Simulation summary

## BaTiO3 (space group Amm2)
GGA-PBEsol results
softest optical mode frequency at q = 0 (negative if unstable): -78.53 1/cm

## TiSiN2O (space group Cc)
SevenNet-0 (machine-learned potential) results
softest optical mode frequency at q = 0 (negative if unstable): 130.8 1/cm

## barium germanate (space group P6_3mc)
rigid-ion Morse (force field) results
remark: doubtful
softest optical mode frequency at q = 0 (negative if unstable): 43.25 1/cm

## WMoS2Se2, nanosheet, +3.2% uniaxial strain along a shortest lattice vector
Stillinger-Weber (force field) results
softest optical mode frequency at q = 0 (negative if unstable): 127.1 1/cm

## KLaTi2O6 (space group P4/mmm)
PBEsol+U results
softest optical mode frequency at q = 0 (negative if unstable): 81.61 1/cm

## GaPt7 (space group Fm-3m)
MACE-MPA-0 (machine-learned potential) results
softest optical mode frequency at q = 0 (negative if unstable): 33.09 1/cm

## SrCuN (space group P6_3/mmc)
vdW-DF2 results
softest optical mode frequency at q = 0 (negative if unstable): 81.53 1/cm

## BaPbZr2O6 (space group Pmm2)
GGA-PBEsol results
softest optical mode frequency at q = 0 (negative if unstable): 44.14 1/cm
⟨ε_∞⟩: 5.470
directionally averaged long-wavelength refractive index: 2.339

## LiAu2 (space group P-3m1), +2.4% biaxial strain in the (0001) plane
SevenNet-l3i5 (machine-learned potential) results
softest optical mode frequency at q = 0 (negative if unstable): 45.71 1/cm

## KLaZr2Se6 (space group P4/mmm)
PET-OMat-S (machine-learned potential) results
softest optical mode frequency at q = 0 (negative if unstable): -77.37 1/cm

## YSeH (space group P-6m2), -1.2% uniaxial strain along [11-20]
GGA-PBEsol results
softest optical mode frequency at q = 0 (negative if unstable): 191.8 1/cm

## GeSi3O8 (space group C2), at 4 GPa
SevenNet-l3i5 (machine-learned potential) results
softest optical mode frequency at q = 0 (negative if unstable): 78.21 1/cm